DFT results

When a surface Ta atom (bonded to 5 N, and to Cl of the adsorbate; 0.5 Å below the adsorbate-free surface's top heavy atom) beside adsorbed atomic Cl on clean cubic TaN(100) in a distorted geometry (coverage 0.65 per nm²) is calculated with r2SCAN ΔSCF on r2SCAN+rVV10 geometries (remark: its lab check passed, but had no case like this; the thin slab distorts; the surface is metastable, as it has a lower form; the slab is probably too thin, so it may be 0.4 eV off; its calibration, in a metal, may not carry over), the Ta 4f7/2 binding energy (referenced to the Fermi level, calibrated to one measured line) is 24.06 eV.